{"compound": "trirutile Ta2VO6", "method": "WC", "remark": "not the ground state", "largest spin moment on one atom [μB]": 2.349}
{"compound": "InSnBi", "space_group": "F-43m", "system": "Mg_In center, 1 in 8", "method": "r2SCAN", "lattice constant a [Å]": 7.382, "mean distance from the doped site to its 4 nearest neighbours [Å]": 3.191, "change in volume per atom [%]": -1.070}
{"compound": "Co2Pt", "space_group": "I4/mmm", "method": "PBEsol", "lattice constant a [Å]": 2.631, "lattice constant c [Å]": 10.52}
{"compound": "ordered In0.375Ga0.625Se0.625S0.375", "space_group": "P3m1", "system": "neutral V_Se center (site 1 of 5), 64-atom cell", "method": "r2SCAN+D3(BJ)", "mean outward shift of the defect site's first shell of neighbours [Å]": -0.146, "largest shift of a host atom [Å]": 0.148}
{"compound": "Nb4ZnAlC2", "space_group": "P-6m2", "system": "N_C center, 1 in 8", "method": "r2SCAN", "substitution energy [eV]": -0.81}
{"compound": "Ga2GeO5", "space_group": "Pnnm", "system": "Cr_Ge center, 1 in 4", "method": "r2SCAN", "calculated widest gap near the Fermi level [eV]": 2.143, "calculated gap between filled and empty levels [eV]": 2.143}
{"compound": "Ta8V", "space_group": "I4/mmm", "method": "r2SCAN", "lattice constant a [Å]": 9.825, "lattice constant c [Å]": 3.269}
{"compound": "VCo3", "space_group": "Pm-3m", "system": "Zn_V center, 1 in 8", "method": "HSE06", "substitution energy [eV]": 1.24}